We ran DFT (r2SCAN) on hexagonal Ni5Sb (space group P-62m) (remark: the magnetic order is undecided) and found that its largest atomic magnetic moment is 0.43 μ_B, its magnetization is 0.00 T, its spin polarization ratio at the Fermi energy (absolute value) is 0.0 % and its lowest energy among non-FM spin configurations, referenced to FM is -1.6 meV per magnetic atom.